Calculated properties

| formula | system | theory | remark | result |
|---|---|---|---|---|
| aqueous cleavage of the Si-Si bond of Si(NH2)3-SiH3 (a cluster model of silicon-rich nitride) by water | in neat water with 3 additional explicit waters, associative route | ωB97M-V/C-PCM//B3LYP-D4 | this method missed its lab check | Gibbs energy barrier at 25 °C (largest rise from the reactants or any minimum reached first) 79.7 kJ/mol; log10 of the Eyring rate per bond in s⁻¹ (25 °C, in pure water) -1.2 |
| oxidation in aqueous solution of the Si-Si bond in SiF2-Si on an edge of a ten-silicon-atom cage capped with H, mimicking a (100) face, by H2O2 together with HCl | 3 additional explicit water molecules, 1 M preassociated etchant, stepwise oxidation | ωB97M-V/C-PCM//B3LYP-D4 | this method missed its lab check | Gibbs energy barrier at 25 °C (largest rise from the reactants or any minimum reached first) 89.0 kJ/mol; log10 of the Eyring rate per bond in s⁻¹ (25 °C, 1 mol/L of preassociated etchant) -2.8 |
| HF attack on a Si(OH)2F-OSi(OH)3 cluster representing SiO2 with Si–O bond rupture in aqueous medium | associative pathway, 6 additional explicit waters, etchant concentration 1 mol/L | LC-ωPBE-D3(BJ)/SMD//B3LYP-D4 | this method missed its lab check | Gibbs energy barrier at 25 °C (largest rise from the reactants or any minimum reached first) 41.3 kJ/mol; log10 of the Eyring rate per bond in s⁻¹ (25 °C, 1 mol/L of etchant) 5.6 |
| HF2⁻ attack on cluster-modeled low-k organosilicate (Si(OH)3-CH3) in water with Si-C bond rupture | associative path, 1 extra explicit water, 1 M etchant | DLPNO-CCSD(T)/CBS//B3LYP-D4 plus ωB97M-V/SMD solvation | this method missed its lab check; B3LYP-D4 and ωB97M-V disagree, so the saddle may be misplaced; with so few waters the barrier may be far off | Gibbs energy barrier at 25 °C (largest rise from the reactants or any minimum reached first) 152.3 kJ/mol; log10 of the Eyring rate per bond in s⁻¹ (25 °C, 1 mol/L of etchant) -13.9 |
| aqueous cleavage of the Si-O bond of Si(CH3)(OH)2-OSiH3 (a cluster model of a low-k organosilicate) by H2O2 (keeping its O-O bond) | associative pathway, 3 additional explicit waters, etchant concentration 1 mol/L | ωB97M-V/C-PCM//B3LYP-D4 | this method missed its lab check | Gibbs energy barrier at 25 °C (largest rise from the reactants or any minimum reached first) 101.1 kJ/mol; log10 of the Eyring rate per bond in s⁻¹ (25 °C, 1 mol/L of etchant) -4.9 |
| aqueous cleavage of the Si-O bond of SiF-O at a corner of the cube Si8O12, whose other corners bear H (a cluster model of SiO2) by water (helped by H3PO4) | associative pathway, 3 additional explicit waters, etchant concentration 1 mol/L | ωB97M-V/C-PCM//B3LYP-D4 | this method missed its lab check | Gibbs energy barrier at 25 °C (largest rise from the reactants or any minimum reached first) 86.3 kJ/mol; log10 of the Eyring rate per bond in s⁻¹ (25 °C, 1 mol/L of etchant) -2.3 |
| Si–O bond cleavage by H2O in the PSG cluster model SiF3-OPO(OH)2 in aqueous solution | in neat water with 3 additional explicit waters, associative route | ωB97M-V/C-PCM//B3LYP-D4 | this method missed its lab check | Gibbs energy barrier at 25 °C (largest rise from the reactants or any minimum reached first) 19.1 kJ/mol; log10 of the Eyring rate per bond in s⁻¹ (25 °C, in pure water) 9.4 |
| the aqueous cleavage of the Si-Ge bond of SiH-Ge at a corner of a ten-atom cage cut from silicon and capped with H, as on a (111) face, with Si elsewhere (a cluster model of SiGe) by water | 3 further explicit waters, in pure water, an alternative to the lowest path found, direct path with no adduct | PBE0-D3(BJ)/SMD//B3LYP-D4 | this method missed its lab check; rough, as a constrained structure stands in for a saddle; ωB97M-V's barriers for Ge and SiGe are far above those from measured etch rates | Gibbs energy barrier at 25 °C (largest rise from the reactants or any minimum reached first) 134.9 kJ/mol |
| the aqueous cleavage of the Sn-O bond of Sn(OH)3-OSn(OH)3 (a cluster model of SnO2) by OH⁻ | 3 further explicit waters, etchant at 1 mol/L, hydrolysis | LC-ωPBE-D3(BJ)/SMD//B3LYP-D4 | this method missed its lab check; the metal has fewer neighbors than in many solids, so may react far more easily than its film; the metal may hold too few waters; ωB97M-V's barriers on metals are below measured ones; forms with a further bridge, which can be much lower, were left out | Gibbs energy barrier at 25 °C (largest rise from the reactants or any minimum reached first) 45.9 kJ/mol; log10 of the Eyring rate per bond in s⁻¹ (25 °C, 1 mol/L of etchant) 4.7 |
| reaction of Si(OH)3-OH with H3PO4 in water that breaks the Si-O bond | no additional explicit H2O molecules, 1 mol/L etchant, associative route | LC-ωPBE-D3(BJ)/SMD//B3LYP-D4 | this method missed its lab check | Gibbs energy barrier at 25 °C (largest rise from the reactants or any minimum reached first) 56.3 kJ/mol; log10 of the Eyring rate per bond in s⁻¹ (25 °C, 1 mol/L of etchant) 2.9 |
| aqueous oxidation of the Si-H bond of an edge SiH-H group on an H-capped ten-atom silicon cage modelling the Si(100) face, by H2O2 with HCl | +3 explicit H2O, [preassociated etchant] = 1 M, one-step oxidation | ωB97M-V/C-PCM//B3LYP-D4 | this method missed its lab check; probably too high, as this functional overestimates saddles with a long O-O bond | Gibbs energy barrier at 25 °C (largest rise from the reactants or any minimum reached first) 141.9 kJ/mol; log10 of the Eyring rate per bond in s⁻¹ (25 °C, 1 mol/L of preassociated etchant) -12.1 |
| Si–N bond cleavage by aqueous HF2⁻ in the silicon nitride cluster model SiF3-N(SiH3)2 | associative pathway, 6 additional explicit waters, etchant concentration 1 mol/L | ωB97M-V/SMD//B3LYP-D4 | this method missed its lab check; rough, as its top isn't a saddle; ωB97M-V's Si-N barriers are far below those from measured etch rates | Gibbs energy barrier at 25 °C (largest rise from the reactants or any minimum reached first) 38.2 kJ/mol; log10 of the Eyring rate per bond in s⁻¹ (25 °C, 1 mol/L of etchant) 6.1; log10 of the second-order Eyring rate constant per bond in L mol⁻¹ s⁻¹ (25 °C, dilute limit) 6.1 |
| the aqueous cleavage of the Si-Si bond of SiH(SiH3)2-SiH3 (a cluster model of silicon) by water | no further explicit waters, etchant at 1 mol/L, direct path with no adduct | r²SCAN-D4/SMD//B3LYP-D4 | this method missed its lab check | Gibbs energy barrier at 25 °C (largest rise from the reactants or any minimum reached first) 179.9 kJ/mol; log10 of the Eyring rate per bond in s⁻¹ (25 °C, in pure water) -18.7 |
| Si–O bond hydrolysis of Si(SiH3)3–OH (Si cluster model) in water | in neat water with 3 additional explicit waters, associative route | r²SCAN-D4/SMD//B3LYP-D4 | this method missed its lab check | Gibbs energy barrier at 25 °C (largest rise from the reactants or any minimum reached first) 90.4 kJ/mol; log10 of the Eyring rate per bond in s⁻¹ (25 °C, in pure water) -3.0 |
| the aqueous oxidation of the Si-H bond of SiH3-H by H2SO5 | 3 further explicit waters, etchant at 1 mol/L, its parts already together, one-step oxidation | LC-ωPBE-D3(BJ)/SMD//B3LYP-D4 | this method missed its lab check; B3LYP-D4 and ωB97M-V disagree, so the saddle may be misplaced | Gibbs energy barrier at 25 °C (largest rise from the reactants or any minimum reached first) 174.5 kJ/mol; log10 of the Eyring rate per bond in s⁻¹ (25 °C, 1 mol/L of preassociated etchant) -17.8 |
| the aqueous cleavage of the Si-N bond of SiF3-N(SiH3)2 (a cluster model of silicon nitride) by water (helped by H2PO4⁻) | 3 further explicit waters, etchant at 1 mol/L, associative path | PBE0-D3(BJ)/SMD//B3LYP-D4 | this method missed its lab check; another of the molecules may react from a side branch more easily; another path, with a much lower barrier, may be taken instead; ωB97M-V's Si-N barriers are far below those from measured etch rates | Gibbs energy barrier at 25 °C (largest rise from the reactants or any minimum reached first) 46.5 kJ/mol |
| the aqueous oxidation of the Si-P bond of SiH2(OH)-PH2 (a cluster model of phosphorus-doped silicon) by peracetic acid | 3 further explicit waters, etchant at 1 mol/L, a second alternative to the lowest path found, multistep oxidation | ωB97M-V/C-PCM//B3LYP-D4 | this method missed its lab check | Gibbs energy barrier at 25 °C (largest rise from the reactants or any minimum reached first) 105.6 kJ/mol |
| the aqueous cleavage of the Si-Cl bond of Si(SiH3)3-Cl (a cluster model of silicon after a halogen's etch) by F⁻ | 1 further explicit water, etchant at 1 mol/L, associative path | ωB97M-V/SMD//B3LYP-D4 | this method missed its lab check; rough, as its top isn't a saddle; with so few waters the barrier may be far off | Gibbs energy barrier at 25 °C (largest rise from the reactants or any minimum reached first) 22.3 kJ/mol; log10 of the Eyring rate per bond in s⁻¹ (25 °C, 1 mol/L of etchant) 8.9; log10 of the second-order Eyring rate constant per bond in L mol⁻¹ s⁻¹ (25 °C, dilute limit) 8.9 |
| the aqueous cleavage of the Si-N bond of SiF2-NH in the ring SiF2NH(SiH2NH)3 (a cluster model of silicon nitride) by HF2⁻ | 3 further explicit waters, etchant at 1 mol/L, associative path | PBE0-D3(BJ)/SMD//B3LYP-D4 | this method missed its lab check; ωB97M-V's Si-N barriers are far below those from measured etch rates | Gibbs energy barrier at 25 °C (largest rise from the reactants or any minimum reached first) 38.4 kJ/mol; log10 of the Eyring rate per bond in s⁻¹ (25 °C, 1 mol/L of etchant) 6.1 |
| the aqueous oxidation of the Si-Si bond of SiH2(OH)-SiH3 (a cluster model of silicon) by H2O2 with HF | 3 further explicit waters, etchant at 1 mol/L, its parts already together, an alternative to the lowest path found, multistep oxidation | PBE0-D3(BJ)/SMD//B3LYP-D4 | this method missed its lab check | Gibbs energy barrier at 25 °C (largest rise from the reactants or any minimum reached first) 87.9 kJ/mol |
| Si–N bond cleavage by H3PO4 together with H3O⁺ in the silicon nitride cluster model Si(NH2)F2-N(SiH3)2 in aqueous solution | 3 extra explicit H2O, [preassociated etchant] = 1 M, associative mechanism | ωB97M-V/SMD//B3LYP-D4 | this method missed its lab check; probably overstates the barrier, as another protonated group would leave first; ωB97M-V's Si-N barriers are far below those from measured etch rates | Gibbs energy barrier at 25 °C (largest rise from the reactants or any minimum reached first) 32.4 kJ/mol; log10 of the Eyring rate per bond in s⁻¹ (25 °C, 1 mol/L of preassociated etchant) 7.1 |
| HBr attack on an AlCl2(H2O)-AsH2 cluster representing AlAs with Al–As bond rupture in aqueous medium | explicit solvation by 3 extra waters, 1 molar etchant in preassociated form, direct channel, not via an adduct | ωB97M-V/C-PCM//B3LYP-D4 | this method missed its lab check; another path, with a much lower barrier, may be taken instead; the metal has fewer neighbors than in many solids, so may react far more easily than its film; the metal may hold too few waters; ωB97M-V's barriers on metals are below measured ones | Gibbs energy barrier at 25 °C (largest rise from the reactants or any minimum reached first) 36.5 kJ/mol; log10 of the Eyring rate per bond in s⁻¹ (25 °C, 1 mol/L of preassociated etchant) 6.4 |
| Si-O scission by H3PO4(aq) in SiF3-OAl(OH)2(H2O) (Al silicate cluster) | associative pathway, 3 additional explicit waters, etchant concentration 1 mol/L | ωB97M-V/SMD//B3LYP-D4 | this method missed its lab check; the metal has fewer neighbors than in many solids, so may react far more easily than its film; the metal may hold too few waters; forms with a further bridge, which can be much lower, were left out | Gibbs energy barrier at 25 °C (largest rise from the reactants or any minimum reached first) 42.5 kJ/mol; log10 of the Eyring rate per bond in s⁻¹ (25 °C, 1 mol/L of etchant) 5.3 |
| wet-etch step in which H3PO4 cleaves the Si-O bond of Si(C6H5)(OH)2-OSiH3, a cluster representing a low-κ film or a silane monolayer, in aqueous solution | associative alternative to the lowest reaction path identified, at 1 M etchant with 3 more explicit waters | ωB97M-V/SMD//B3LYP-D4 | this method missed its lab check | Gibbs energy barrier at 25 °C (largest rise from the reactants or any minimum reached first) 80.9 kJ/mol |
| water attack on the Si-O bond of SiF3-OH, assisted by H3PO4, in aqueous solution | associative pathway, 3 additional explicit waters, etchant concentration 1 mol/L | r²SCAN-D4/SMD//B3LYP-D4 | this method missed its lab check | Gibbs energy barrier at 25 °C (largest rise from the reactants or any minimum reached first) 31.3 kJ/mol; log10 of the Eyring rate per bond in s⁻¹ (25 °C, 1 mol/L of etchant) 7.3 |
| HBr attack on an Al(OH)2(H2O)-AsH2 cluster representing AlAs with Al–As bond rupture in aqueous medium | explicit solvation by 3 extra waters, 1 molar etchant in preassociated form, direct channel, not via an adduct | LC-ωPBE-D3(BJ)/SMD//B3LYP-D4 | this method missed its lab check; the metal has fewer neighbors than in many solids, so may react far more easily than its film; the metal may hold too few waters; ωB97M-V's barriers on metals are below measured ones | Gibbs energy barrier at 25 °C (largest rise from the reactants or any minimum reached first) 40.1 kJ/mol; log10 of the Eyring rate per bond in s⁻¹ (25 °C, 1 mol/L of preassociated etchant) 5.8 |
| wet-etch step in which H3PO4 and H3O⁺ in water jointly break the Si-O bond of the SiO2 cluster model SiF3-OSi(OH)3 | microsolvated by 3 additional H2O, c(preassociated etchant) = 1 mol/L, competing associative path, not the lowest path found | ωB97M-V/C-PCM//B3LYP-D4 | this method missed its lab check | Gibbs energy barrier at 25 °C (largest rise from the reactants or any minimum reached first) 77.3 kJ/mol |
| aqueous-phase hydrolysis of the In-N linkage by water in the InCl2(H2O)-NHIn(OH)2(H2O) cluster representing InN | model with 3 extra explicit waters, bond hydrolysis in pure water | ωB97M-V/C-PCM//B3LYP-D4 | this method missed its lab check; the metal has fewer neighbors than in many solids, so may react far more easily than its film; the metal may hold too few waters; ωB97M-V's barriers on metals are below measured ones; forms with a further bridge, which can be much lower, were left out | Gibbs energy barrier at 25 °C (largest rise from the reactants or any minimum reached first) 57.6 kJ/mol; log10 of the Eyring rate per bond in s⁻¹ (25 °C, in pure water) 2.7 |
| the aqueous cleavage of the Si-Ge bond of SiH2(OH)-GeH3 (a cluster model of SiGe) by water (helped by NH3) | 3 further explicit waters, etchant at 1 mol/L, an alternative to the lowest path found, direct path with no adduct | ωB97M-V/C-PCM//B3LYP-D4 | this method missed its lab check; ωB97M-V's barriers for Ge and SiGe are far above those from measured etch rates | Gibbs energy barrier at 25 °C (largest rise from the reactants or any minimum reached first) 47.4 kJ/mol |
| aqueous cleavage of the Sn-O bond of Sn(CH3)(OH)2-OSn(OH)2CH3 (a cluster model of a tin-oxo resist) by oxalic acid | 3 added explicit waters, c(etchant) = 1 mol/L, via initial addition of the new group to the metal | r²SCAN-D4/SMD//B3LYP-D4 | this method missed its lab check; the metal has fewer neighbors than in many solids, so may react far more easily than its film; the metal may hold too few waters; ωB97M-V's barriers on metals are below measured ones; forms with a further bridge, which can be much lower, were left out | Gibbs energy barrier at 25 °C (largest rise from the reactants or any minimum reached first) 37.8 kJ/mol; log10 of the Eyring rate per bond in s⁻¹ (25 °C, 1 mol/L of etchant) 6.2 |
| the aqueous cleavage of the Zr-N bond of ZrF3-NHZr(OH)3 (a cluster model of the oxidised surface of a nitride of Zr) by OH⁻ | 3 further explicit waters, etchant at 1 mol/L, hydrolysis | PBE0-D3(BJ)/SMD//B3LYP-D4 | this method missed its lab check; the metal has fewer neighbors than in many solids, so may react far more easily than its film; the metal may hold too few waters; ωB97M-V's barriers on metals are below measured ones; forms with a further bridge, which can be much lower, were left out | Gibbs energy barrier at 25 °C (largest rise from the reactants or any minimum reached first) 67.7 kJ/mol; log10 of the Eyring rate per bond in s⁻¹ (25 °C, 1 mol/L of etchant) 0.9 |
| wet-etch step in which HF and H3O⁺ in water jointly break the Hf-O bond of the HfO2 cluster model Hf(OH)3-OHf(OH)3 | with 3 extra explicit solvent waters and 1 molar etchant (already assembled), an alternative to the lowest-lying pathway found, new ligand first attaches to the metal center | ωB97M-V/SMD//B3LYP-D4 | this method missed its lab check; the metal has fewer neighbors than in many solids, so may react far more easily than its film; the metal may hold too few waters; ωB97M-V's barriers on metals are below measured ones; forms with a further bridge, which can be much lower, were left out | Gibbs energy barrier at 25 °C (largest rise from the reactants or any minimum reached first) 51.6 kJ/mol |